Q: What does G0W0 from r2SCAN + r2SCAN+rVV10 relaxation energies give for a Si_Zn center in ZnTe (remark: spin-orbit coupling matters here, and is left out; a charge may not be stable; not converged with the cell's size; not checked against measurements)?
A: The transition level ε(+2/+1) measured from the VBM is 1.07 eV.

Q: What does r2SCAN+rVV10 give for CH4 adsorbed on bare GaN(10-10) (coverage 1.01 per nm², intact) (remark: not checked against measurements)?
A: The adsorption energy E_ads (negative = exothermic) is -0.28 eV.

Q: What does DFT-r2SCAN give for an In atom (bonded to 5 O; 3.28 Å from the defect) at interstitial H (charge -1; as H on metal; nearest metals Zn at 1.6 Å, In at 1.9 Å, Zn at 2.6 Å, Ga at 3.0 Å and In at 3.3 Å) in amorphous InGaZnO4 (remark: such values missed their lab check, which had only other elements; a learned potential made the glass; usually not the lowest form at this charge)?
A: The ¹¹⁵In C_Q is 275 MHz and the electric field gradient asymmetry parameter is 0.63.

Q: What does r2SCAN+rVV10//rev-vdW-DF2 give for the splitting of SiBrCH3* into CH3* and SiBr* on the NbSi2(10-12) surface with silicon as the outermost layer (remark: the same calculation in rev-vdW-DF2 missed its lab check)?
A: The forward activation barrier from the adsorbed reactant is 1.16 eV.

Q: What does DFT-HSE06 give for a Cu_Si center in low quartz (SiO2) (charge -1, spin 1, about C2 symmetry, nucleus: Cu with 4 O at 1.81 to 1.82 Å, part of the defect and with the most spin) (remark: transition-metal guests' couplings missed their lab check; much of the isotropic part may be the PAW potential's error; the orbital term is left out, and may be large)?
A: The A_iso(⁶³Cu) is -250 MHz.

Task: estimate the DFT-HSE06 result for interstitial H atom in the vicinity of the a-Al2O3/a-InGa3Zn2O8 interface (1.9 Å into the amorphous Al2O3 from interface 1, bonded to 1 O at charge +1, bonded to 1 Ga at charge -1) (remark: one site in one model; one charge is only metastable; the H stays a proton, with its electrons on the stack's own atoms; this method missed its lab check; includes rebonding).
Answer: vertical trap level ET − EV(a-InGa3Zn2O8) for charge 0 → +1 2.01 eV, energy gained by relaxing the defect in charge state +1 from the geometry of charge state 0 1.87 eV and mass-weighted displacement ΔQ between charge states +1 and 0 8.0 amu^½ Å

Q: What does DFT-HSE06 give for the F_C–V_Si pair in 4H-SiC [P63mc] (4H polytype, charge -2, spin 1/2, on the hexagonal site of Si and the quasi-cubic site of C, about C1 symmetry, nucleus: C with 4 Si at 1.88 to 1.92 Å, 2.91 Å from the atom with the most spin)?
A: The A(¹³C) principal value (smallest in magnitude) is 15.5 MHz, the ¹³C hyperfine principal value A2 (intermediate in magnitude) is 15.8 MHz, the principal ¹³C hyperfine coupling constant of largest magnitude is 26.9 MHz and the core polarisation term of the ¹³C isotropic HFCC is -3.53 MHz.

Task: estimate the rev-vdW-DF2//r2SCAN+rVV10 result for the reaction [C4H9O3P]H* + Mo(NtBu)2(NMe2)2 → [C4H9O3P]Mo(NtBu)2(NMe2)* + HNMe2 (Mo(NtBu)2(NMe2)2 = bis(tert-butylimido)bis(dimethylamido)molybdenum) at a full inhibitor layer of butylphosphonic acid (bound by BuPO3H2 + OH* → PC4H10O3* + H2O; 5.4 per nm²) on amorphous Al2O3 with 7.2 OH per 100 Å² of surface (1.11 nm² cell) (remark: not checked against measurements; a chelated product may be lower; one patch of a glass that a learned potential made; the reference layer relaxed to a lower form; the slab has a lower form).
Answer: ΔE_rxn (separated reactants → adsorbed products) 0.19 eV and overall energy change of reaction from isolated reactants to isolated products 0.45 eV